Computed values

the reaction C2* → 2 C* on Al/Ru-terminated RuAl(110) by rev-vdW-DF2 => C–C separation in the transition state of the bond undergoing scission 1.94 Å, magnitude of the imaginary frequency at the transition state in the rigid-slab approximation 301 cm⁻¹, Bader charge on the adsorbate in the transition state (net) -2.16 e, ZPE correction to E_a,fwd -0.05 eV
splitting of CF3C(O)CCO* into co-products CC(CF3)O* and CO* on the (100) face of rhodium by rev-vdW-DF2 => C–C separation in the transition state of the bond undergoing scission 1.95 Å, magnitude of the imaginary frequency at the transition state in the rigid-slab approximation 494 cm⁻¹, Bader charge on the adsorbate in the transition state (net) -0.98 e, ZPE correction to E_a,fwd -0.06 eV
splitting of CF3C(O)CC(CF3)O* into co-products CC(CF3)O* and CF3CO* on the (100) face of iridium by rev-vdW-DF2 => C–C separation in the transition state of the bond undergoing scission 2.11 Å, magnitude of the imaginary frequency at the transition state in the rigid-slab approximation 428 cm⁻¹, Bader charge on the adsorbate in the transition state (net) -1.26 e, ZPE correction to E_a,fwd -0.07 eV